With r2SCAN, we obtain for Sn₄SiGe₃ (Cm) an E_form of 0.07 eV atom⁻¹. Calculations on SnBaNaK (F4̄3m) with BLYP+D3(BJ) yield an E_form of -0.51 eV atom⁻¹. Calculations on SrMgZrPt2 (I-4m2) with PET-OMat-S (machine-learned potential) yield a compression modulus of 85 GPa. Calculations on Zn₂AgMg (I4/mmm) with HSE06 (remark: without LO-TO splitting) yield a maximum zone-center phonon frequency (no LO-TO splitting) of 241 1/cm.